Calculated properties

Within r2SCAN+U+rVV10, Be1 Cr1 F6 Sn1 (P1) is found to have a CBM effective mass of 2.10 m0.
In1 Mn1 O6 Ta1 (P4_2nm) was studied in r2SCAN+U, where its CBM effective mass equals 1.60 m0.
KNaMg2Sb2 (P4mm) was studied in r2SCAN+rVV10, where its CBM effective mass equals 0.55 m0.
Within r2SCAN+rVV10, Cl6 Zn1 (P-1) is found to have a CBM effective mass of 0.85 m0.
Within r2SCAN+rVV10, C14H19NO (Pc) is found to have a CBM effective mass of 3.00 m0.
Co1 Cr1 La2 O6 (R-3) was studied in r2SCAN+U, where its CBM effective mass equals 1.50 m0.
Dy3 Er1 Na4 Se8 (R-3m) was studied in r2SCAN+rVV10, where its CBM effective mass equals 0.52 m0.
Within r2SCAN+rVV10, Br2 Ge1 I1 Rb1 (P2_1/m) is found to have a CBM effective mass of 0.46 m0.